Ge2Sc7Te2 [Imm2, orthorhombic], neutral tellurium antisite on the germanium site (Te_Ge), 33 atoms per supercell, pure elements as reference / r2SCAN meta-GGA / formation energy -0.04 eV
Ta5Ru6Pt intermetallic [C2/m, monoclinic], neutral ruthenium-site vacancy (V_Ru) (next to 1 Pt, 5 Ru and 7 Ta), 24 atoms per supercell, pure elements as reference / SevenNet-0 (machine-learned potential) / formation energy 1.76 eV
FeCoAl2, (110) film, about 8 Å thick, with Pt for the outermost Co / r2SCAN meta-GGA / net magnetic moment 0.34 μB per atom
MgIrRhAl [F-43m], (110) surface, 6.4 Å film / r2SCAN meta-GGA / work function 4.52 eV
Ba5SSe4 [Immm, orthorhombic] / HSE06 hybrid DFT / theoretical widest gap near the Fermi level 2.887 eV / theoretical gap between filled and empty levels 2.887 eV
Mg2STe [I-42d, tetragonal], neutral native sulfur interstitial (S_i), 32 atoms per supercell, pure elements as reference / PET-MAD-S 1.6+D3(BJ) (machine-learned potential) / formation energy 0.71 eV
EuPdP [P63/mmc], (11-20) surface, 6.2 Å film / GGA-PBEsol (remark: doubtful) / density of states within about 0.2 eV of the Fermi level 2.119 states/eV per atom
hexagonal Sb2Te [P-3m1] / vdW-DF3-opt2 (remark: doubtful) / density of states within about 0.4 eV of the Fermi level 0.173 states/eV per atom
GeS2 [Fdd2], In substituting for Ge (site 1 of 2), 1 in 12 / DFT-LDA / net spin moment of the cell 1 μB / largest spin moment on one atom 0.145 μB
Ga6SbAs5 [P31m] / PET-MAD-S 1.6 (machine-learned potential) / elastic constant C44 32.11 GPa / Poisson's ratio (Hill average) 0.235 / Vickers hardness (empirical estimate) 5.913 GPa / longitudinal speed of sound in a polycrystal 4.610 km/s / transverse speed of sound in a polycrystal 2.712 km/s / elastic Debye temperature 311.2 K
Al3As2Ga3P4 [Cm, monoclinic], neutral phosphorus-site vacancy (V_P) (site 2 of 4), 36-site supercell / r2SCAN meta-GGA / mean outward shift of the defect site's first shell of neighbours -0.144 Å / largest shift of a host atom 0.388 Å
mitrofanovite Pt3Te4 [R-3m], Rh substituting for Pt (next to 3 Pt and 3 Te), 16.7% Rh / AM05 / density of states within about 0.4 eV of the Fermi level 0.397 states/eV per atom
lanthanum indium gallium oxide La4In3GaO12 [P-1, triclinic] / r2SCAN meta-GGA / volume 13.6 Å³ per atom
Sc4CoCu3 intermetallic [P4/mmm, tetragonal], (110) face, 8.9 Å thick layer / HISS / net magnetic moment 0.03 μB per atom
CoNi2Ga6 intermetallic [P-3m1, trigonal], neutral helium in an interstitial position (He_i), 36-site supercell / r2SCAN meta-GGA (remark: doubtful: the cell's symmetry or starting geometry may have kept it from a lower structure) / largest shift of a host atom 2.041 Å
HgTl [Pm-3m], (110) surface, 13.3 Å film / vdW-DF / surface energy 0.34 J/m²
BiSbTe2Se, neutral Te-on-Se antisite (next to 3 Sb) in a sheet, 20-atom cell / r2SCAN meta-GGA / height between the outermost atoms 7.618 Å / mean outward shift of the defect site's first shell of neighbours 0.032 Å / largest shift of a host atom 0.085 Å
titanium iridium boride Ti2Ir6B [Fm-3m, cubic], neutral iridium-site vacancy (V_Ir), 36-site supercell / r2SCAN meta-GGA / mean outward shift of the defect site's first shell of neighbours -0.541 Å / largest shift of a host atom 0.541 Å
NSc3Si [P4/mbm, tetragonal], (100) face, 9.1 Å thick layer / GGA-PBEsol / density of states within about 0.2 eV of the Fermi level 0.906 states/eV per atom
YS, (001) film, about 11 Å thick, with Mn for the outermost Y / GGA-PBEsol / density of states within about 0.2 eV of the Fermi level 0.415 states/eV per atom / spin polarisation near the Fermi level -74.14 % / largest spin moment on one atom 3.913 μB
K2MoO2S2 (potassium dithiomolybdate) [C2/c, monoclinic], neutral oxygen-site vacancy (V_O), 28-site supercell / HSE06 hybrid DFT / theoretical widest gap near the Fermi level 1.502 eV / theoretical gap between filled and empty levels 1.502 eV
CGeSi2 [C2/m, monoclinic], (010) face, 5.3 Å thick layer / HSE06 hybrid DFT / work function 4.57 eV
yttrium tin selenide Y5SnSe4 [I4/m, tetragonal], tellurium substituting for selenium (Te_Se), 1 of 12 replaced / r2SCAN+SOC (remark: doubtful: it includes the strain energy of another functional's geometry) / substitution energy 1.04 eV
RhPt5Pd4 [P4/mmm], (110) surface, 7.8 Å film / mBEEF / work function 5.39 eV
CF2Sc2, neutral scandium-site vacancy (V_Sc) in a sheet, 35 atoms per supercell, pure elements as reference / SevenNet-l3i5 (machine-learned potential) / formation energy 4.71 eV
PtNi4CuAl4 intermetallic [Amm2, orthorhombic], (010) face, 3.8 Å thick layer / HSE06 hybrid DFT / theoretical band gap 0.00 eV
Fe4Co3Pd intermetallic [I4_1/amd, tetragonal] / GGA-PBEsol / lowest optical phonon at the zone centre (negative if imaginary) 34.38 cm⁻¹
Pb3Se4Sn2Te [R3m, rhombohedral], (11-20) face, 4.3 Å thick layer / DFT-LDA (remark: doubtful: it includes the strain energy of another functional's geometry) / surface energy 0.31 J/m²
La4Y2O9 [Cm] / vdW-DF-cx / theoretical widest gap near the Fermi level 3.838 eV / theoretical gap between filled and empty levels 3.838 eV
Br4Cl2SeTl2 [I4/m, tetragonal], (101) face, 11.6 Å thick layer / r2SCAN meta-GGA (remark: doubtful: it includes the strain energy of another functional's geometry) / surface energy 0.06 J/m²
IrZn2Ge [P63/mmc] / r2SCAN meta-GGA / volume 15.4 Å³ per atom
strontium calcium oxide Sr3CaO4 [Pm-3m, cubic], sulfur substituting for oxygen (S_O) (next to 6 Sr), 1 of 16 replaced / AM05 / theoretical widest gap near the Fermi level 3.065 eV / theoretical gap between filled and empty levels 3.065 eV